DFT results

| Compound | Symmetry | experimental value | Theory | Remark | Result |
|---|---|---|---|---|---|
| TlHg$_{2}$SbTe$_{4}$ | R$\bar{3}$m, #166 | - | r2SCAN+rVV10 | - | theoretical energy band gap 0.39 eV |
| RbCrO$_{2}$ | P6$_{3}$/mmc, #194 | - | r2SCAN+rVV10 | - | formation enthalpy -2.10 eV atom⁻¹ |
| CrO(OH) | Pca21 | Cr2O3(H2O) (phase not stated): formation enthalpy -358 kcal/mol (298 K) | r2SCAN+rVV10 | - | formation enthalpy -1.98 eV atom⁻¹ |
| SrCu3Mn4O12 | Im-3 | - | DFT-r2SCAN | - | theoretical minimum direct band gap 0.70 eV |
| YGeAs | P3m1, #156 | - | DFT-r2SCAN | - | V/N 25.0 Å³ per atom |
| Bi$_{2}$O$_{2}$Se (bismuth oxyselenide) | I4/mmm, #139 | - | r2SCAN+D4 | - | ρ 9.55 g cm⁻³; energy above the convex hull of competing phases -61 meV/atom |
| Ba$_{3}$MnFe$_{2}$O$_{9}$ | R3m, #160 | - | DFT-r2SCAN | - | net magnetic moment μ 0.33 μB per atom |
| Bi$_{2}$AlTe$_{2}$Br$_{5}$ | P$\bar{1}$, #2 | - | r2SCAN+D4 | the crystal is unstable | reaction energy for loss of bromine as a solid 1.14 eV atom⁻¹ |
| BaB$_{2}$O$_{4}$ (barium borate) | R$\bar{3}$, #148 | - | DD-r2SCANH with spin-orbit coupling | - | DD-r²SCANH direct–fundamental gap difference E$_{g}$,dir − E$_{g}$ 0.17 eV |
| Fe$_{2}$OCl$_{4}$ | C2/m, #12 | - | DFT-HSE06 | - | net magnetic moment μ 0.00 μB per atom |
| Cs$_{2}$NaMnF$_{6}$ | I4/mmm, #139 | - | r2SCAN+U | the magnetic order is undecided | net magnetic moment μ 0.40 μB per atom |
| Cs$_{7}$Fe$_{2}$Cl$_{11}$ | C2/m, #12 | - | r2SCAN+U+rVV10 | - | V/N 31.5 Å³ per atom |
| Ca$_{2}$Ni$_{3}$F$_{12}$ | R$\bar{3}$, #148 | - | r2SCAN+U | - | theoretical minimum direct band gap 1.31 eV |
| CaMgN$_{2}$ | P6$_{3}$/mmc, #194 | - | DFT-HSE06 | - | net magnetic moment μ 0.00 μB per atom |
| Cd2PtS4 | Cmmm | - | r2SCAN+rVV10 | - | G-modulus 31 GPa; elastic modulus 82 GPa |
| Fe$_{6}$Co$_{9}$Cu | P4/mmm, #123 | - | DFT-r2SCAN | - | ρ 8.53 g cm⁻³; energy above the convex hull of competing phases 36 meV/atom; cohesive energy of the solid 4.78 eV atom⁻¹; density of states at the Fermi level 0.36 per eV per atom |